Calculated properties

the decomposition of adsorbed SiIOC(CH$_{3}$)(CHC(CH$_{3}$)(O)) to adsorbed SiOC(CH$_{3}$)(CHC(CH$_{3}$)(O)) and adsorbed I on the Ru/Si-terminated (110) face of RuSi in the CsCl structure was studied in rev-vdW-DF2, where its Si-I bond length in the transition state (breaking bond) equals 3.29 Å, its ν‡ (magnitude of the imaginary frequency, fixed slab) equals 34 cm⁻¹, its Q$_{ads}$^TS (Bader, net) equals -0.89 e and its ΔZPE‡ (forward) equals -0.02 eV.